Simulation summary

1. Ba2ZrTiO6 (Fm-3m), initial structure: R3m: DFT-PBEsol atomic volume 13.6 Å^3/atom